Computed values

At the RPBE//rev-vdW-DF2 level, the reaction Mo(CH2CHCH2)Cp(CO)2* + H* → Mo(CH2CHCH2)(CO)2* + CpH* on Mo(111) (remark: this method puts whole depositions too far uphill) shows a surface reaction energy ΔE, each adsorbate in its own cell of -0.35 eV.

According to r2SCAN, La diffusion by exchange with a vacancy in Ag (space group Fm-3m) (replacing silver, with a silver-site vacancy as its partner) has a Q_Bader(La), lowest-energy state of 1.52 e, a local magnetic moment on La in the most stable configuration of 0 μB, a ΔV_rel (ground state) of 11.8 Å3 and a d_min(La-Ag) in the lowest-energy configuration of 2.94 Å.